Within rev-vdW-DF2, ZrTiS2Se2 [No. 10] is found to have a calculated band gap of 0.00 eV.
The (100) surface of Pt2PdB [Cmcm] (5.1 Å film) was studied in HSE12s, where its calculated band gap equals 0.00 eV.
The (110) surface of MgScAu2 [No. 225] (film 14.0 angstroms in thickness) was studied in HSE12s, where its calculated band gap equals 0.00 eV.
Within HSE03, ScInTe3 [No. 36] is found to have a calculated band gap of 0.99 eV.
The (11-20) surface of CaMg6Y2 [No. 191] (film 13.5 angstroms in thickness) was studied in r2SCAN+rVV10, where its calculated band gap equals 0.00 eV.
The (010) surface of MnSbS2Cl [No. 62] (film 5.7 angstroms in thickness) was studied in r2SCAN+rVV10 (remark: not the ground state), where its calculated band gap equals 0.49 eV.
Within r2SCAN+D3(BJ), TiPSe4 [No. 10] is found to have a calculated band gap of 0.00 eV.
Within hybrid DFT (HSE06), the (110) surface of MgLa2O4 [No. 64] (film 7.5 angstroms in thickness) is found to have a calculated band gap of 4.21 eV.